When H interstitial in amorphous InGaZnO₄ (cooling rate 270 K/ps) (Δμ = 0 relative to ½H₂, E_F = CBM, sample 1 with 168 atoms) is calculated with DFT-HSE06 (remark: a learned potential made the glass; not checked against measurements), the formation energy at the most stable site (charge +1) is -0.95 eV, the formation energy at the most stable site (charge -1, counting only the hydride at -1) is 0.56 eV and the formation energy at the most stable site (charge -1, as a hydroxyl beside two trapped electrons) is 0.22 eV.